We ran r²SCAN on CoNiGa₂ [P4/mmm] and found that its mean Bader charge (Co) is -0.32 e, its mean Bader charge (Ni) is -0.34 e and its mean Bader charge (Ga) is 0.33 e. When Rb₃KAu₆S₅ [P31m] is calculated with r2SCAN+rVV10, the mean Bader charge (Rb) is 0.82 e, the mean Bader charge (K) is 0.85 e, the mean Bader charge (Au) is -0.03 e and the mean Bader charge (S) is -0.63 e. When CoPt [C2/m] is calculated with r²SCAN, the mean Bader charge (Co) is 0.50 e and the mean Bader charge (Pt) is -0.50 e. We ran r²SCAN on Hf₂TiNi₄As₄ [Pm] and found that its mean Bader charge (Hf) is 1.64 e, its mean Bader charge (Ti) is 1.46 e, its mean Bader charge (Ni) is -0.20 e and its mean Bader charge (As) is -0.98 e. When Sc₂Fe₃Ga [R3̄m] is calculated with r²SCAN, the mean Bader charge (Sc) is 1.43 e, the mean Bader charge (Fe) is -0.67 e and the mean Bader charge (Ga) is -0.84 e. We ran r²SCAN on Pd₆InSb₂ [P6̄2m] and found that its mean Bader charge (Pd) is -0.28 e, its mean Bader charge (In) is 0.66 e and its mean Bader charge (Sb) is 0.51 e. We ran r²SCAN on Ta₄GaSi [P4/mcc] and found that its mean Bader charge (Ta) is 0.64 e, its mean Bader charge (Ga) is -1.14 e and its mean Bader charge (Si) is -1.41 e. When Ti₄MnPd₁₅ [P4/mmm] is calculated with r²SCAN, the mean Bader charge (Ti) is 1.59 e, the mean Bader charge (Mn) is 0.93 e and the mean Bader charge (Pd) is -0.49 e. We ran r²SCAN on Zr₆Zn₂₃ [Fm3̄m] and found that its mean Bader charge (Zr) is 1.18 e and its mean Bader charge (Zn) is -0.31 e. We ran r²SCAN on AgSc₂S₄ [Fd3̄m] and found that its mean Bader charge (Ag) is 0.56 e, its mean Bader charge (Sc) is 1.87 e and its mean Bader charge (S) is -1.07 e. When Rb₄GeBr₆ [R3̄c] is calculated with r2SCAN+rVV10, the mean Bader charge (Rb) is 0.84 e, the mean Bader charge (Ge) is 0.98 e and the mean Bader charge (Br) is -0.73 e. We ran r2SCAN+U on Sr₂ScWO₆ [R3̄] and found that its mean Bader charge (Sr) is 1.63 e, its mean Bader charge (Sc) is 2.09 e, its mean Bader charge (W) is 2.86 e and its mean Bader charge (O) is -1.37 e. When La₄Ni₃Cu [Pmm2] is calculated with r²SCAN, the mean Bader charge (La) is 1.14 e, the mean Bader charge (Ni) is -1.17 e and the mean Bader charge (Cu) is -1.05 e. We ran r²SCAN on SrIn7 [Fm-3m] and found that its mean Bader charge (Sr) is 1.23 e and its mean Bader charge (In) is -0.18 e. When KCO₂N₅ [P2₁/c] is calculated with r²SCAN, the mean Bader charge (K) is 0.90 e, the mean Bader charge (C) is 1.42 e, the mean Bader charge (O) is -0.50 e and the mean Bader charge (N) is -0.27 e. When CsRbAl₂Br₈ [R3̄] is calculated with r2SCAN+rVV10, the mean Bader charge (Cs) is 0.87 e, the mean Bader charge (Rb) is 0.87 e, the mean Bader charge (Al) is 2.36 e and the mean Bader charge (Br) is -0.81 e.